Simulation summary

| formula | space group | functional | energy of formation [eV per atom] |
|---|---|---|---|
| tetragonal NdFe4B4 (neodymium iron boride) | P42/n, No. 86 | r2SCAN | -0.3 |
| cubic K3MnH6 (potassium manganese hydride) | Fm-3m, No. 225 | r2SCAN | -0.2 |
| Ca4Zn3Si | Pmm2 | r2SCAN | -0.3 |
| orthorhombic intermetallic MgPd5Pt6 | Immm, No. 71 | r2SCAN | -0.2 |
| tetragonal La5In3O (lanthanum indium oxide) | I4/mcm, No. 140 | r2SCAN | -1.2 |
| cubic ZrTi3N4 (zirconium titanium nitride) | Pm-3m, No. 221 | r2SCAN | -1.9 |
| orthorhombic N3H11VCl5 | Pnma, No. 62 | r²SCAN+U+rVV10 | -0.8 |
| Sr2MgAg4Al3 | P-4m2 | r2SCAN | -0.2 |
| tetragonal intermetallic YAgSn2 | P4/mmm, No. 123 | r2SCAN | -0.4 |
| monoclinic TlS2AtO8 | C2/m, No. 12 | r2SCAN | -1.1 |
| monoclinic Sc3GaO (scandium gallium oxide) | C2/c, No. 15 | r2SCAN | -1.6 |
| NbTcP | Pnma | r2SCAN | -0.8 |